Within rev-vdW-DF2, Ir(C5HF6O2)(CO) adsorbed on Ir(100) (hfac: hexafluoroacetylacetonate) (remark: a bond is so stretched that an adsorbate may be little more than its pieces) is found to have a shortest adsorbate-surface Ir-Ir bond length of 2.59 Å, a shortest O–Ir bond length between adsorbate and surface of 2.01 Å, a shortest C–Ir bond length between adsorbate and surface of 2.13 Å, a length of the Ir–C bond in the adsorbed state of 1.85 Å, a maximum C-O bond length within the adsorbate of 1.38 Å and a r_max(C–C), adsorbate-internal bonds of 1.54 Å.